indium arsenide (No. 216), relaxed [100] tensile loading at a fixed hydrostatic pressure of 4 GPa, with the pressurized crystal as the stress and strain reference | DFT (r2SCAN) | transverse strain along [010] at 15% tensile strain -4.9 % | transverse strain along [010] at 17.5% tensile strain -5.5 % | transverse strain along [010] at 20% tensile strain -6.1 %
BN (F-43m), Mg on B's site next to Mg on B's site, charge 0, spin 1, about C2v symmetry, nucleus: Mg with 4 N at 1.81 to 1.86 Å, part of the defect, 1.86 Å from the atom with the most spin, mean of 2 alike | r2SCAN on HSE06 geometries (remark: probably depends on the cell's size) | ²⁵Mg quadrupolar coupling constant C$_Q$ 13.0 MHz | net spin within the atom's Voronoi cell 0.024 electrons
surface-hydroxylated m-HfO$_2$(-111) (2.3 OH_t and 2.3 OH_br per nm²), C atom (bonded to 3 H and Si; one of 3 alike) of intact adsorbed SiMe3F, surface coverage 0.76 nm⁻² | HSE06 ΔSCF on r2SCAN+rVV10 geometries (remark: not checked against measurements; at best metastable, as a reacted form is lower) | core-level C 1s binding-energy shift (relative to C bonded to 3 H and Si in gaseous SiMe3F) -0.08 eV
a shorted capacitor of wurtzite AlN (0001) between Pt(111) electrodes, 8 cation planes thick, fcc Pt strained to fit the film, abrupt single-domain model, with 1/3 N removed and 1/3 O added for each outermost cation at its top interface, polarized toward the top interface, planes counted from the interface that the polarization points away from | r2SCAN+rVV10 (remark: not checked against measurements; an electrode reconstructed) | electronic density of states D(E$_F$) in cation layer 1 0.0060 per eV per cation | electronic density of states D(E$_F$) in cation layer 2 0.0011 per eV per cation | electronic density of states D(E$_F$) in cation layer 3 0.00011 per eV per cation | electronic density of states D(E$_F$) in cation layer 4 1.4e-05 per eV per cation | electronic density of states D(E$_F$) in cation layer 5 2.5e-05 per eV per cation | electronic density of states D(E$_F$) in cation layer 6 0.00015 per eV per cation
amorphous oxide with a metal composition of In:Ga:Zn = 5:1:6, O atom (neighbours Zn at 1.91 Å (which has 4 O), Zn at 2.06 Å (4 O), Zn at 2.07 Å (4 O), In at 2.14 Å (2 O); 3.1 Å from the defect) at an O vacancy holding one H (charge 0; as H on metal; the missing O was bonded to 2 In and 2 Zn; nearest metals In at 1.6 Å, In at 2.1 Å, Zn at 2.3 Å, Zn at 3.1 Å and Zn at 3.5 Å) | DFT (r2SCAN) (remark: a learned potential made the glass; it may ionize in a larger cell; this form is never the stable one in HSE06) | s-projected atomic spin population (PAW sphere) 0.005 electrons | p spin population ρ$_p$ inside the atom's PAW sphere 0.052 electrons
W5Si3 (I4/mcm), W5Si3-type structure, in tension along [001], other stresses relaxed | DFT (r2SCAN) | true tensile stress at 1% strain 3.54 GPa | true tensile stress at 2.5% strain 7.94 GPa | true tensile stress at 5% strain 13.7 GPa
Ge dangling bond (backed by two Si and one Ge) with added NH2 near the interface of SiO2 on relaxed Si0.5Ge0.5(001), in the Si$_{0.5}$Ge$_{0.5}$, 0.9 Å away from interface 1 | TASK (remark: one site in one model; shallow levels aren't counted; a lower structure may be missing) | charge state stable throughout the band gap of Si$_{0.5}$Ge$_{0.5}$ 0.00 e
α-cristobalite SiO2(101) with 4.9 single silanols per nm², Ga atom (in C2H6Ga; bonded to H and C, and to 2 O of the surface) of the adsorbed product of the step O-GaEt2* → O-GaHEt* + CH2=CH2 (earlier: GaEt3 binds at O-H and loses Et as C2H6), coverage 0.61 per nm² | r2SCAN on r2SCAN+rVV10 geometries (remark: the product may have lower forms) | ground-state Bader charge of Ga 1.45 e | final-state Bader charge of Ga, including the core-hole charge 1.77 e | gain in QTAIM electron population of the adsorbate due to the core hole (exaggerates the charge transfer) 0.24
dinickel silicide (No. 62), isolated [010] wire in vacuum, 1.05 nm in diameter,, 30-atom Ni$_{20}$Si$_{10}$ repeat unit | RPBE on rescaled r2SCAN geometries (remark: not checked against measurements) | formation energy per atom relative to the parent bulk crystal at 0 K 0.496 eV atom⁻¹ | surface excess energy based on nominal area at 0 K 1.88 J/m²
polar Pca2₁ phase of Hf$_{0.5}$Zr$_{0.5}$O$_2$ with 12.5 cat.% Ti, (111) film, -2% biaxial strain, Hf$_{14}$Zr$_{14}$Ti$_4$O$_{64}$ SQS cell, single domain, axis 1 = long axis, axis 3 ∥ P (fluorite reference) | DFT (LDA) (remark: not checked against measurements) | elastic tensor component C$_{11}$ 449 GPa | elastic tensor component C$_{22}$ 415 GPa | elastic tensor component C$_{33}$ 380 GPa | elastic tensor component C$_{23}$ 141 GPa | elastic tensor component C$_{13}$ 144 GPa | elastic tensor component C$_{12}$ 192 GPa
HfZrO4 (Pc), F on O's site next to F on O's site, polar orthorhombic phase, Hf and Zr in alternate (001) planes, charge +1, spin 1/2, on the O site with 1 Hf and 2 Zr at a mean 2.11 Å and the O site with 2 Hf and 1 Zr at a mean 2.11 Å, about C1 symmetry, nucleus: Hf with 7 O at 2.06 to 2.32 Å, 3.27 Å from the atom with the most spin | hybrid DFT (HSE06) (remark: hardly checked against measurements for such a metal; this charge is never the stable one; the isotropic part lacks core polarization) | ¹⁷⁷Hf principal hyperfine coupling constant (smallest in magnitude) -7.77 MHz | ¹⁷⁷Hf HFC principal value A$_{ii}$ (second largest in magnitude) -11.4 MHz | ¹⁷⁷Hf A-tensor eigenvalue of largest magnitude -13.5 MHz
layer of adsorbed NH$_3$ on aluminum-terminated NiAl (100), A = 1.0 nm² | r2SCAN+rVV10//rev-vdW-DF2 (remark: not checked against measurements) | ΔE$_{ads}$ per adsorbate (mean, 1.0 nm^-2, negative = exothermic) -1.43 eV | ΔE$_{ads}$ per adsorbate (mean, 2.0 nm^-2, negative = exothermic) -1.41 eV | ΔE$_{ads}$ per adsorbate (mean, 3.0 nm^-2, negative = exothermic) -1.38 eV | ΔE$_{ads}$ per adsorbate (mean, 4.0 nm^-2, negative = exothermic) -1.30 eV | ΔE$_{ads}$ per adsorbate (mean, 5.0 nm^-2, negative = exothermic) -1.16 eV | ΔE$_{ads}$ per adsorbate (mean, 6.0 nm^-2, negative = exothermic) -1.09 eV
aluminum nitride, S-on-N substitution neighboring an O-on-N substitution, charge +1, spin 1/2, about C1 symmetry, nucleus: Al with 2 N at 1.86 to 1.87 Å, 1 O at 1.97 Å and 1 S at 2.28 Å, with the most spin | PBEsol on HSE06 geometries (remark: this charge is never the stable one; the sign means little, as η is near 1) | ²⁷Al quadrupolar coupling constant -9.07 MHz
Si(100)-(2×1), with one H on each dimer atom, etch step Br2(g) → Br (held as an anion, near the surface but with no covalent bond to it) + Br (on a further Si and its neighbour Si), with the surface's Si-Si parted (the first reaction of Br2 near the Si-Si dimer bond of (*Si)2(*SiH)SiBr), 1.18 nm² cell | transition-state theory on HSE06-D3(BJ)//r2SCAN+rVV10 with a ωB97M-V cluster correction (remark: r2SCAN+rVV10 missed its lab check on barriers; another bond may react more easily) | log10 of the reaction rate per free site in s⁻¹ from the gas phase at 1 Torr and 25 °C -7.0 | log10 of the reaction rate per free site in s⁻¹ from the gas phase at 1 Torr and 250 °C -3.0 | log10 of the reaction rate per free site in s⁻¹ from the gas phase at 1 Torr and 600 °C -0.8 | log10(k/s⁻¹) for barrier crossing from the adsorbed state at 25 °C -0.7 | log10(k/s⁻¹) for barrier crossing from the adsorbed state at 250 °C 4.9 | log10(k/s⁻¹) for barrier crossing from the adsorbed state at 600 °C 7.9
reconstructed hydroxylated tetragonal SrTiO$_3$(001) with SrO termination, μ2-OH bridging two Sr plus lattice OH, after substitution of 6.6 OH/nm² by F, removal of one surface atom as TiF4(g), cell area 1.21 nm² | r2SCAN+rVV10 (remark: not checked against measurements; an upper bound) | removal energy of the most easily removed site found, with surface species providing any ligands 8.74 eV
Mo(110)/a-Al$_2$O$_3$/Mo(110), Al atom (bonded to 4 O at 1.83 to 2.01 Å and 2 Mo at 2.80 to 3.14 Å; 2.4 Å into the amorphous Al2O3 from the electrode's outer plane) in a stack | DFT (r2SCAN) (remark: one small model of the interface; the stack has a lower, rebuilt form) | ground-state Bader charge of Al 2.27 e | increase in electron population on the core-hole atom from states within about 1 eV of the Fermi energy 0.04